optB88-vdW//rev-vdW-DF2 run on elementary reaction Ir(acac)3(ads) → Ir(CH₃C(O)CC(CH₃)O)(acac)2(ads) + H(ads) on the Ir(211) surface, acac: acetylacetonate (remark: the same calculation in rev-vdW-DF2 missed its lab check) finished: barrier height from the adsorbed reactant to the transition state = 0.77 eV, E_TS − E(gas-phase reactant) = -2.55 eV
optB88-vdW//rev-vdW-DF2 run on reaction MoH2Cp2* → MoH2(cyclo[CCHCHCHCH])(Cp)* + H* on Mo(110) precovered with 4.6 H per nm², lateral cell area: 1.75 nm² (remark: the same calculation in rev-vdW-DF2 missed its lab check on clean surfaces' barriers) finished: barrier height from the adsorbed reactant to the transition state = 1.02 eV, E_TS − E(gas-phase reactant) = -3.28 eV
r2SCAN+rVV10//rev-vdW-DF2 run on reaction Hhfac* → hfac* + H* on Ru(0001), Hhfac: hexafluoroacetylacetone (enol), hfac: hexafluoroacetylacetonate (remark: the same calculation in rev-vdW-DF2 missed its lab check) finished: barrier height from the adsorbed reactant to the transition state = 0.79 eV, E_TS − E(gas-phase reactant) = -2.06 eV
RPBE//rev-vdW-DF2 run on the reaction Ti(N(CH3)2)* → Ti* + N(CH3)2* on Si/Ti-terminated C54-TiSi2(131) (axes a < b < c) finished: barrier height from the adsorbed reactant to the transition state = 1.13 eV
r2SCAN+rVV10//rev-vdW-DF2 run on the reaction Rh(CH3CH(CH2)CH3)F3* → RhF3* + CH3CH(CH2)CH3* on Al/Rh-terminated RhAl(110) (remark: the same calculation in rev-vdW-DF2 missed its lab check; an earlier saddle may be higher; the top lies below the separated reactants or products) finished: barrier height from the adsorbed reactant to the transition state = 1.08 eV
rev-vdW-DF2 run on Ta(CH₃)Cl* → Ta(CH₃)* + Cl* on the Si-terminated TaSi₂(101̄2) surface (remark: this method missed its lab check) finished: barrier height from the adsorbed reactant to the transition state = 0.72 eV
RPBE//rev-vdW-DF2 run on the reaction SiH4* → SiH3* + H* on Rh(111) precovered with 9.9 Si per nm², 1.01 nm² cell (remark: the reactant is unbound in this method, so this means little) finished: barrier height from the adsorbed reactant to the transition state = 0.36 eV
r2SCAN+rVV10//rev-vdW-DF2 run on the reaction CN* → C* + N* on Ni(111) (remark: the same calculation in rev-vdW-DF2 missed its lab check) finished: barrier height from the adsorbed reactant to the transition state = 2.25 eV
optB88-vdW//rev-vdW-DF2 run on CH₃C(CH)CH₂* → CH₃C(C)CH₂* + H* on the Al-terminated RuAl(100) surface (remark: the same calculation in rev-vdW-DF2 missed its lab check) finished: barrier height from the adsorbed reactant to the transition state = 1.11 eV
rev-vdW-DF2 run on dissociation of H from adsorbed SiHOC(CH₃)(CHC(CH₃)(O)), leaving SiOC(CH₃)(CHC(CH₃)(O))* with H* also adsorbed, at Cu(111) (remark: this method missed its lab check) finished: barrier height from the adsorbed reactant to the transition state = 0.59 eV
r2SCAN+rVV10//rev-vdW-DF2 run on CH₃C(N)N(ads) → CH₃CN(ads) + N(ads) on the Co(0001) surface (remark: the same calculation in rev-vdW-DF2 missed its lab check; the program warned about an electronic state) finished: barrier height from the adsorbed reactant to the transition state = 1.06 eV
rev-vdW-DF2 run on Mo(NH)F₄* dissociation to MoF₄* + NH* on β-Mo₂N(001) (Mo/N termination) (remark: this method missed its lab check) finished: barrier height from the adsorbed reactant to the transition state = 1.54 eV